Calculated properties

We ran r2SCAN+rVV10 on cubic VN(100) on cubic CuBr(100) and found that its shortest nearest-neighbor distance across the interface is 1.91 angstrom and its interface dipole barrier is -0.82 eV.

We ran r2SCAN+rVV10 on tetragonal NbPd$_3$(112) on hexagonal AlN(11-20) and found that its shortest nearest-neighbor distance across the interface is 2.01 angstrom and its interface dipole barrier is 0.90 eV.

We ran r2SCAN+rVV10 on cubic CoSi(100) on tetragonal InGaAs$_2$(100) [zincblende (110)] and found that its shortest nearest-neighbor distance across the interface is 2.34 angstrom and its interface dipole barrier is 0.05 eV.

When β-Mn-type Mo$_3$Al$_2$C(110) on cubic Mg$_2$Sn(110) is calculated with r2SCAN+rVV10, the shortest nearest-neighbor distance across the interface is 2.69 angstrom and the interface dipole barrier is 0.14 eV.

We ran r2SCAN+rVV10 on cubic LaRh$_2$(111) on rhombohedral Al$_2$O$_3$(0001) and found that its shortest nearest-neighbor distance across the interface is 2.57 angstrom and its interface dipole barrier is -1.03 eV.

When Pm-3m Sr3SnO(100) on R-3m Sb2Te3(0001) is calculated with r2SCAN+rVV10, the shortest nearest-neighbor distance across the interface is 3.27 angstrom and the interface dipole barrier is -1.17 eV.

When trigonal Sb$_2$Te(0001) on rhombohedral InGaZnO$_4$(11-20) is calculated with r2SCAN+rVV10, the shortest nearest-neighbor distance across the interface is 2.11 angstrom and the interface dipole barrier is -0.42 eV.

We ran r2SCAN+rVV10 on Fm-3m Ir(110) on Pnma GdAlO3(001) and found that its shortest nearest-neighbor distance across the interface is 1.99 angstrom and its interface dipole barrier is 0.13 eV.